Simulation summary

With GGA-PBE, we obtain for NiCo5Pd2 (P3m1) (-1.5% biaxial strain in the (0001) plane) a near-Fermi-level density of states (DOS, window half-width ≈ 0.2 eV) of 0.907 states/eV per atom, a spin polarization around the Fermi energy of -59.38 % and a largest local magnetic moment (spin contribution) of 1.734 Bohr magnetons.